DFT results

We ran PBEsol ΔSCF on r²SCAN geometries on a gallium–arsenic divacancy (v_Ga–v_As) in ZB gallium(III) arsenide (charge 0, atom: As with 4 Ga at 2.40 to 2.50 Å, 4.0 Å from the defect) (remark: such values missed their lab check; one k-point can split like atoms by about 0.3 eV) and found that its As 3d core-level shift relative to the perfect crystal is 0.26 eV.